Task: estimate the GGA-PBEsol result for a nanosheet of Bi4S3Te3 (strained +2.4% along both in-plane axes).
Answer: E(ε) − E(0) 7.519 meV atom⁻¹ and mean in-plane 2D stress (positive = tensile) 1.773 N/m

Q: What does GGA-PBEsol give for a sheet of HfZrSe10 (+1% biaxial strain in its plane) (remark: doubtful)?
A: The WF is 5.1 eV.

Q: What does GGA-PBE give for In2GaNSb2 (P3m1, no. 156)?
A: The bulk modulus K is 48 GPa.

Task: estimate the AM05 result for zinc telluride (P63/mmc, no. 194).
Answer: density of electronic states g(E) within roughly 0.2 eV on either side of the Fermi level 0.273 states/eV per atom, mean Fermi velocity ⟨vF⟩ 5.473 10⁵ m/s and energy difference ΔE with respect to the zincblende phase 282.4 meV atom⁻¹